DFT results

[HISS] La2CaTe3, slab model of the (10-10) surface, thickness ≈ 12 Å, indexed as {211} in the underlying cubic cell (remark: doubtful: this k-mesh is coarse for a metal): work function = 3.29 eV
[HSE06] CoRhSrSi2 [I-4m2, No. 119], (100) facet, 8.0 Å slab: density of states within about 0.2 eV of the Fermi level = 0.308 states/eV per atom
[HISS] ZnBeGe2As4 [I-42m, No. 121], (100) facet, 11.1 Å slab: calculated band gap = 0.19 eV
[r2SCAN] Ir2HfSc2 [P-3m1, No. 164], (11-20) facet, 6.7 Å slab: density of states within about 0.2 eV of the Fermi level = 0.857 states/eV per atom
[optB88-vdW] thortveitite-type Sc2Ge2O7, vanadium replacing Ge, 1 out of 6 (remark: doubtful: it includes the strain energy of another functional's geometry): substitution energy = -2.87 eV
[SevenNet-l3i5+D3(BJ) (machine-learned potential)] Ag2BiSbO2S2 [Imma]: volume = 17.0 Å³ per atom
[PET-OMat-S (machine-learned potential)] Zn3Cd2MgO6 [Pm, No. 6], neutral H(i) defect, 24-atom supercell, elemental reference states: formation energy = 0.46 eV
[r2SCAN] PdPtZr6 [Pm-3, No. 200]: density of states within about 0.4 eV of the Fermi level = 1.059 states/eV per atom
[LDA] Pb2Sn2S3Se [P4mm], (110) surface, 14.7 Å film: electron affinity = 3.89 eV
[PBEsol] In3Ir2Ti3 [P-62m, No. 189]: lowest optical phonon at the zone centre (negative if imaginary) = 77.15 cm⁻¹
[r2SCAN+SOC] double perovskite ReCaBa2O6 [I4/m, No. 87], (100) facet, 11.8 Å slab (remark: doubtful: it includes the strain energy of another functional's geometry): surface energy = 1.07 J/m²
[HSE06] CoLi6O4 [P42/nmc, No. 137], Mn(Li) defect (site 2 of 2), doped with 4.17% manganese (remark: doubtful: the result may have an error that comes from the set-up or the analysis): mean distance from the doped site to its 4 nearest neighbours = 2.233 Å
[HSEsol+SOC] SrPtO3 [R-3], (11-20) surface, 11.1 Å film: calculated smallest direct gap = 2.113 eV
[LDA] Sc3Ge4 [Cmcm], neutral Ge vacancy (next to 3 Ge and 6 Sc), 42-atom cell: density of states within about 0.4 eV of the Fermi level = 0.457 states/eV per atom
[PET-OMat-S (machine-learned potential)] W2AgCuAl8 [P312], Ta substituting for W (next to 9 Al and 3 Cu), 1 in 6: substitution energy = -0.22 eV
[optB88-vdW] TaTe5 [Cmcm, No. 63], 2D form, layer number N = 1 (remark: doubtful: it includes the strain energy of another functional's geometry): formation energy = 0.01 eV per atom
[HSE06] Ti5O [C2/c] (remark: doubtful: it includes the strain energy of another functional's geometry): formation energy = -1.00 eV per atom
[r2SCAN+rVV10] ZrTiCrN3 [I4mm, No. 107], (110) facet, 8.7 Å slab (remark: doubtful: it includes the strain energy of another functional's geometry): surface energy = 1.44 J/m²
[HSE06] PtHf6Ge2 [P31m, No. 157], Au(Pt) defect, 1 out of 6: density of states within about 0.4 eV of the Fermi level = 0.596 states/eV per atom
[PBEsol] Al2B3P4As [R3m, No. 160], (11-20) facet, 6.9 Å slab: electron affinity = 4.69 eV
[r2SCAN+rVV10] CrIn2TeO8 [Cmmm, No. 65], (010) facet, 3.4 Å slab: largest spin moment on one atom = 1.895 μB
[HSE06] AgAuMg2 [Fm-3m, No. 225], (110) facet, 9.2 Å slab: density of states within about 0.2 eV of the Fermi level = 0.291 states/eV per atom
[r2SCAN+SOC] Sn4Cu3AgNi8 [P4/mmm, No. 123], Zn(Sn) defect (next to 4 Ag, 2 Cu and 8 Ni), 1 out of 8: density of states within about 0.4 eV of the Fermi level = 0.485 states/eV per atom
[r2SCAN] TaNbMoMn [P4mm], Cr substituting for Mn, 1 in 8: substitution energy = 0.23 eV